First-principles data

When Mg2SbN (P63/mmc) is calculated with r²SCAN+rVV10, the volumetric mass density is 4.63 g/cm3, the ΔE vs. competing phases is 29 meV/atom, the energy of cohesion is 3.50 eV atom⁻¹ and the N(E_F) is 0.10 per eV per atom.
When Cs2AlBS4 (Fddd) is calculated with r²SCAN+rVV10, the volumetric mass density is 3.21 g/cm3, the ΔE vs. competing phases is 48 meV/atom and the energy of cohesion is 4.24 eV atom⁻¹.
When BaAgAu (P-6m2) is calculated with r²SCAN, the volumetric mass density is 8.46 g/cm3, the ΔE vs. competing phases is -8 meV/atom, the energy of cohesion is 3.36 eV atom⁻¹ and the N(E_F) is 0.30 per eV per atom.
When Na2NiP2 (Cmcm) is calculated with r²SCAN, the volumetric mass density is 2.88 g/cm3, the ΔE vs. competing phases is 16 meV/atom and the energy of cohesion is 3.24 eV atom⁻¹.
When LaZnGeO (P4/nmm) is calculated with r²SCAN, the volumetric mass density is 6.35 g/cm3, the ΔE vs. competing phases is 35 meV/atom, the energy of cohesion is 4.78 eV atom⁻¹ and the N(E_F) is 0.31 per eV per atom.
We ran r²SCAN+rVV10 on RbIBrCl (Cm) and found that its volumetric mass density is 3.75 g/cm3, its ΔE vs. competing phases is 44 meV/atom and its energy of cohesion is 2.44 eV atom⁻¹.
When BaGeH (Cmcm) is calculated with r²SCAN+rVV10, the volumetric mass density is 4.89 g/cm3, the ΔE vs. competing phases is 56 meV/atom, the energy of cohesion is 3.47 eV atom⁻¹ and the N(E_F) is 0.27 per eV per atom.
We ran r²SCAN on YbIn3 (Pm-3m) and found that its volumetric mass density is 8.80 g/cm3, its ΔE vs. competing phases is -51 meV/atom, its energy of cohesion is 2.79 eV atom⁻¹ and its N(E_F) is 0.40 per eV per atom.
When ScZrCN (R3m) is calculated with r²SCAN, the volumetric mass density is 5.45 g/cm3, the energy of cohesion is 7.01 eV atom⁻¹ and the N(E_F) is 0.077 per eV per atom.
We ran r²SCAN on SnCO3 (R3m) and found that its volumetric mass density is 4.51 g/cm3, its ΔE vs. competing phases is 204 meV/atom and its energy of cohesion is 5.21 eV atom⁻¹.
We ran r²SCAN on LaAu3In4 (P4/nmm) and found that its volumetric mass density is 10.34 g/cm3, its ΔE vs. competing phases is 5 meV/atom, its energy of cohesion is 3.52 eV atom⁻¹ and its N(E_F) is 0.40 per eV per atom.
When Ca2La2Sb3 (I213) is calculated with r²SCAN, the volumetric mass density is 5.32 g/cm3, the ΔE vs. competing phases is 50 meV/atom, the energy of cohesion is 4.10 eV atom⁻¹ and the N(E_F) is 0.63 per eV per atom.
We ran r²SCAN+rVV10 on ordered GaAs0.75P0.25 (P-43m) and found that its volumetric mass density is 5.08 g/cm3, its ΔE vs. competing phases is 6 meV/atom and its energy of cohesion is 3.56 eV atom⁻¹.
When wolframite-type ScTaO4 (P2/c) is calculated with r²SCAN, the volumetric mass density is 6.89 g/cm3, the ΔE vs. competing phases is -71 meV/atom and the energy of cohesion is 7.37 eV atom⁻¹.
When MoO2(TeO3) (P21) is calculated with r²SCAN+rVV10, the volumetric mass density is 5.15 g/cm3, the ΔE vs. competing phases is 23 meV/atom and the energy of cohesion is 4.91 eV atom⁻¹.
We ran r²SCAN on Li2HfAs2 (P-3m1) and found that its volumetric mass density is 6.19 g/cm3, its ΔE vs. competing phases is -40 meV/atom, its energy of cohesion is 4.04 eV atom⁻¹ and its N(E_F) is 0.04 per eV per atom.
We ran r²SCAN on Rb2PdO2 (I4/mmm) and found that its volumetric mass density is 4.33 g/cm3, its ΔE vs. competing phases is 121 meV/atom and its energy of cohesion is 3.25 eV atom⁻¹.
When Sn3W8Se19 (P3) is calculated with r²SCAN, the volumetric mass density is 7.38 g/cm3, the ΔE vs. competing phases is 23 meV/atom and the energy of cohesion is 4.61 eV atom⁻¹.
When YTiGe (P4/nmm) is calculated with r²SCAN, the volumetric mass density is 5.50 g/cm3, the ΔE vs. competing phases is -52 meV/atom, the energy of cohesion is 5.04 eV atom⁻¹ and the N(E_F) is 0.37 per eV per atom.
When SrTeO3 (R3c) is calculated with r²SCAN, the volumetric mass density is 5.23 g/cm3, the ΔE vs. competing phases is 78 meV/atom and the energy of cohesion is 4.55 eV atom⁻¹. As measured, SrTeO3 (phase not stated) has a density of 4.82 g/cm³.
When NbNTeO7 (C2) is calculated with r²SCAN+D4, the volumetric mass density is 4.01 g/cm3.
We ran r²SCAN on VNi4P16 (C2/c) and found that its volumetric mass density is 4.33 g/cm3, its ΔE vs. competing phases is 12 meV/atom, its energy of cohesion is 4.04 eV atom⁻¹ and its N(E_F) is 0.31 per eV per atom.
When LaNiRh2B2 (Cmmm) is calculated with r²SCAN, the volumetric mass density is 9.07 g/cm3, the ΔE vs. competing phases is 57 meV/atom, the energy of cohesion is 5.92 eV atom⁻¹ and the N(E_F) is 0.32 per eV per atom.
We ran r²SCAN on SnP2S6 (R3) and found that its volumetric mass density is 2.87 g/cm3, its ΔE vs. competing phases is -39 meV/atom and its energy of cohesion is 3.45 eV atom⁻¹.